Computed values

At the LDA level, cubic MnS (1 1 0) (Fm-3m, #225) (film thickness 5.1 Å) shows a density of states N(E) averaged over approximately EF ± 0.2 eV of 0.917 states/eV per atom, a near-EF spin polarization of -50.43 % and a highest spin magnetic moment among all atomic sites of 2.807 Bohr magnetons.